First-principles data

At the PBEsol level, trigonal ordered Cd0.5Hg0.5S in P3m1, no. 156 shows a cell length a of 4.149 Å and a unit-cell parameter c of 6.748 Å.

At the r²SCAN level, the (010) surface of Al4As3Sb in Cm (6.2 Å film) shows a VBM depth below vacuum of 5.47 eV.

According to PBEsol, the (100) surface of Ni2GeSi in Pmn21 (6.8 Å film) has a near-Fermi-level density of states (DOS, window half-width ≈ 0.2 eV) of 0.453 states/eV per atom.

At the PBEsol level, a V_S^× center (site 2 of 2) in orthorhombic PbAl2S4 in Cccm, no. 66 (28-atom cell) shows a calculated largest eigenvalue gap in the neighborhood of the Fermi level of 1.699 eV and a calculated HOMO-LUMO gap of 1.699 eV.

At the PET-OMat-S (machine-learned potential) level, trigonal Ta2WNb3C3N3 in P31m, no. 157 shows an E_f of -0.70 eV atom⁻¹.

According to PBE, phenacite-type germanium nitride has a calculated bandgap energy of 1.87 eV.

According to LDA, monoclinic HfSnCl8 in P2, no. 3 has a calculated bandgap energy of 2.24 eV.

At the PBEsol level, a slab model of the (110) surface of indium arsenide (about 13 Å thick) shows a CBM depth below vacuum of 4.31 eV.

According to PBEsol, the (100) tetragonal perovskite strontium hafnate surface (8.6 Å film) has a VBM depth below vacuum of 6.00 eV.

At the HSE06@PBE level, a 2D sheet of tetragonal tin(IV) fluoride in I4/mmm, no. 139 (1 layer) shows a calculated bandgap energy of 6.47 eV.

At the PBE level, a 2D sheet of Sr2SbPSe6 (remark: doubtful) shows a VBM depth below vacuum of 6.19 eV.

At the MACE-MPA-0 (machine-learned potential) level, 2H-AuAlO2 in P63/mmc shows an average volume per atom of 11.5 Å^3/atom.

According to rev-vdW-DF2, hexagonal NbWSe2Te2 in P-6m2, no. 187 (remark: doubtful) has a near-Fermi-level density of states (DOS, window half-width ≈ 0.4 eV) of 0.498 states/eV per atom.

At the PBE level, the (11-20) hexagonal ordered FeSe0.5Te0.5 surface in P-6m2, no. 187 (6.0 Å film) shows a surface energy per unit area of 0.55 J m⁻².

According to PBE+D3(BJ), a 2D sheet of monoclinic indium monoselenide (4 layers) has a cleaving energy of 0.53 J m⁻².

At the PBEsol level, a Li_i^× center in trigonal Sc2GaN3 in P-3m1, no. 164 (under -0.5% of biaxial strain in the (0001) plane ({111} on the underlying cubic axes), 24-atom cell, from the pure elements) shows a formation energy E_f of 2.28 eV.

According to PW91, the (11-20) hexagonal titanium arsenide surface in P63/mmc, no. 194 (3.7 Å film) has a near-Fermi-level density of states (DOS, window half-width ≈ 0.2 eV) of 0.688 states/eV per atom.

At the PBEsol level, Ga4AlP4As in Cm shows a hole effective mass m_h* harmonically averaged over directions of 0.213 m₀.

At the PBE level, trigonal MgCd2Zn3O6 in P3m1, no. 156 shows a calculated HOMO-LUMO gap of 0.131 eV and a calculated largest eigenvalue gap in the neighborhood of the Fermi level of 0.205 eV.

At the MACE-MPA-0 (machine-learned potential) level, the (110) surface of NaTl in Pm-3m (8.1 Å film) shows a surface energy per unit area of 0.29 J m⁻².

At the PBE level, monoclinic ordered Mg5Al0.5In1.5 in Cm, no. 8 shows a near-Fermi-level density of states (DOS, window half-width ≈ 0.4 eV) of 0.375 states/eV per atom and a mixing energy relative to Mg5In2 and Mg5Al2 in the C2/m structure of -0.186 meV atom⁻¹.

According to PBE, orthorhombic ordered PdGe0.5Si0.5 in Pmc21, no. 26 has an E_f of -0.48 eV atom⁻¹.

According to LDA, orthorhombic Zr2TiN3 in Immm, no. 71 (remark: doubtful: it includes the strain energy of another functional's geometry) has an E_f of -2.21 eV atom⁻¹.

According to PBEsol, a Hf_Mo center in cubic TaWMo2 in Fm-3m, no. 225 (1 in 16) has a near-Fermi-level density of states (DOS, window half-width ≈ 0.4 eV) of 0.513 states/eV per atom.